Simulation summary

Arsenic-site tellurium in BaAs2 in Pc, no. 7 (site 2a at 0.9 0.35 0.71) was studied in r2SCAN+rVV10 with HSE06 band edges, where its number of unpaired spins in charge state +1 equals 0.00, its number of unpaired spins in charge state 0 equals 1 and its number of unpaired spins in charge state -1 equals 0.00.
A vacancy on the magnesium sublattice in MgSr2TeO6 in C2/m, no. 12 was studied in r2SCAN with HSE06 band edges, where its number of unpaired spins in charge state -1 equals 1 and its number of unpaired spins in charge state -2 equals 0.00.